Si3CSn2 in Cm, #8 was studied in r²SCAN, where its ΔE_f equals 0.3 eV per atom.
Sc2PTe2 in R-3m, #166 was studied in r²SCAN+D3(BJ), where its ΔE_f equals -1.3 eV per atom.
ordered VSe0.75S1.25 in Cm, #8 was studied in HSE06+D3(BJ) (remark: doubtful: it includes the strain energy of another functional's geometry), where its ΔE_f equals -1.0 eV per atom.
Within PBEsol, Na4SnSe4 in P-421c is found to have a ΔE_f of -0.9 eV per atom.
ordered CaBiO2I0.25Cl0.75 in Cm, #8 was studied in r²SCAN, where its ΔE_f equals -2.2 eV per atom.
Ta2NbMo9 in Immm, #71 was studied in PBEsol, where its ΔE_f equals -0.1 eV per atom.
Within MACE-MPA-0 (machine-learned potential), HfAg8 in I4/mmm, #139 is found to have a ΔE_f of 0.0 eV per atom.
TiRh2Sn in I4/mmm, #139 was studied in PET-MAD-S 1.6 (machine-learned potential), where its ΔE_f equals -0.8 eV per atom.
Within rVV10, an ultrathin sheet of CoAsO4 in C2/m, #12 (1L nanosheet) is found to have a ΔE_f of -1.1 eV per atom.
Within rMS-RPBEl, ZrSnS3Se in Pmn21, #31 (remark: doubtful: it includes the strain energy of another functional's geometry) is found to have a ΔE_f of -0.8 eV per atom.
Ba2TaS2Se2 in I4/mmm was studied in r²SCAN+SOC (remark: doubtful: it includes the strain energy of another functional's geometry), where its ΔE_f equals -1.9 eV per atom.
Within r²SCAN, PbRuO3 in P21/m, #11 (remark: doubtful: it includes the strain energy of another functional's geometry) is found to have a ΔE_f of -1.1 eV per atom.